First-principles data

hydrolytic Si–N scission by the acid H3O⁺(aq) in a Si(NH2)2F-NH2 cluster representing silicon nitride, with 3 extra explicit solvent waters and 1 molar etchant, a second alternative (associative) to the lowest-lying pathway found
functional: DLPNO-CCSD(T)/CBS//B3LYP-D4 plus ωB97M-V/SMD solvation
remark: this method missed its lab check; ωB97M-V's Si-N barriers are far below those from measured etch rates
ΔG‡ at 25 °C (maximum rise in G from the reactants or any prior minimum): 55.4 kJ/mol